Simulation summary

Ag31SbO16N16S8 (space group P1) by r²SCAN -> effective electron mass mn* in the direction of lowest mass 0.78 mₑ, maximum directional electron effective mass 1.40 mₑ, vertical energy gap from the conduction band edge to the next band up 0.37 eV, minimum CB to CB+1 separation ΔE_min around the CBM 0.27 eV, absolute CBM offset between spin channels 0.00 eV, hole effective mass in the lightest direction 3.00 mₑ
NaLiHgSiS4 (space group #82) by HSE -> calculated lowest direct bandgap 3.53 eV, calculated band-gap energy (incl. SOC) 3.27 eV
CuGe2As3 (space group #9), (001) surface plane, sites: 1 by RPA, on RPBE's structures -> E_ads(H) from the RPA -0.59 eV
Na2Th3Ge3 (space group #193) by r2SCAN+rVV10 -> G 38 GPa, tensile modulus 95 GPa
NiGa2 (space group #225) by RPA on RPBE's orbitals, for r2SCAN's lowest face -> surface formation energy calculated within the random-phase approximation (RPA) 1.43 J m⁻²
Sc2Mo3O12 (space group P-421m), Tc on Mo's site by the study of a defect in HSE06 (with r2SCAN's lattice and size correction) -> EC − ED of the dopant (HSE06) 1.40 eV, defect acceptor ionization energy EA − EV calculated with HSE06 4.00 eV, HSE06 energy separation between the deepest defect level and the nearest band edge 1.40 eV
CuZn22GaMo8N32 (space group #8) by r2SCANh -> cell volume per atom 12.0 A^3/atom
WMnIr2 (space group #51) by r²SCAN -> calculated VBM–CBM gap 0.00 eV
Y2MgRe3 (space group #194) by r²SCAN -> mass density 10.94 g/cm³, energy relative to competing phases 95 meV/atom, cohesion energy 5.53 eV per atom, density of states at the Fermi level 0.58 per eV per atom
In3TeSe2 (space group P63cm) by r2SCAN+rVV10 -> cell volume per atom 31.6 A^3/atom
Cs2K5SbTe2 (space group #139) by HSE06+D3 -> ΔEf -0.93 eV per atom
MoS8 (space group #2) by r2SCAN+D4 -> bulk modulus B0 22 GPa